- SrGeO3 (space group P-1), neutral O vacancy, site 2i at 0.04 0.41 0.4, O-rich: DFT (r2SCAN) E_form 3.51 eV
- NiAs-type CuSn, neutral Cu vacancy (V_Cu), Cu-rich: DFT (r2SCAN) E_form 0.51 eV
- Fe5B2P (space group I4/mcm), neutral P vacancy, P-rich: DFT (r2SCAN) E_form 2.11 eV
- BiPtSe (space group P2_13), neutral Bi vacancy (V_Bi), Bi-rich: DFT (r2SCAN) E_form 2.03 eV
- CaCu3Co4O12 (space group Im-3), neutral Ca vacancy (V_Ca), Ca-rich: r2SCAN+U E_form 9.08 eV
- Th3Au3Pb4 (space group I-43d), neutral Th vacancy (V_Th), Th-rich: DFT (r2SCAN) E_form 3.75 eV
- Nb3AlC2 (space group P6_3/mmc), neutral Nb vacancy (V_Nb), site 4f at 1/3 2/3 0.13, Nb-rich: DFT (r2SCAN) E_form 4.10 eV
- Zr3Zn3N (space group Fd-3m), neutral Zn vacancy (V_Zn), site 32e at 0.21 0.21 0.21, Zn-rich: DFT (r2SCAN) E_form 2.24 eV